tetragonal calcium gallium sulfide (CaGa2S4) (I4/m)
functional: r²SCANh
calculated band gap: 4.1 eV
lab value: CaGa2S4 (orthorhombic, Fddd): band gap = 4.2 eV

orthorhombic Pt7Rh2 (Fmmm), on the lattice of Co2Pt7
functional: HSE06
calculated band gap: 0.0 eV

triclinic AlZnCu4 (P-1)
functional: r2SCAN
calculated band gap: 0.0 eV

trigonal Hf3S5Te (P3m1), +1.2% biaxial strain in the (0001) plane
functional: HSEsol
calculated band gap: 0.0 eV

tetragonal ordered Hf0.5Ti1.5P (I4mm)
functional: r2SCAN
calculated band gap: 0.0 eV

hexagonal iron monoxide (FeO) (P63/mmc)
functional: LDA
calculated band gap: 0.0 eV

cubic W2HfTa (Fm-3m), on the lattice of TaNbW2
functional: PBEsol
calculated band gap: 0.0 eV

tetragonal VCdO3 (I4/mcm)
functional: WC
calculated band gap: 0.0 eV

orthorhombic FeCaN3 (Cmcm)
functional: PBEsol+DMFT
calculated band gap: 0.0 eV

tetragonal MnCuRbTe2 (I-4m2), -1.2% uniaxial strain along [001]
functional: LDA
remark: doubtful: the gap is so narrow that the bands may be crossed or inverted
calculated band gap: 0.1 eV

orthorhombic Ni2PdRuB2 (Fmm2), -1.6% biaxial strain in the (010) plane
functional: OFR2
calculated band gap: 0.0 eV

V2CrC6 (P6/mmm), on the lattice of V2CrB6
functional: r2SCAN
calculated band gap: 0.0 eV

monoclinic WReS2Se2 (Pm)
functional: HSE06+D3(BJ)
calculated band gap: 0.0 eV

tetragonal Au2MgF12 (P-4m2)
functional: r²SCAN+D3(BJ)
calculated band gap: 1.7 eV

tetragonal Hg4GeSTe4 (I4mm)
functional: HSE12
calculated band gap: 0.0 eV

RuCo2NiSi2 (P3m1)
functional: HSE03
calculated band gap: 0.0 eV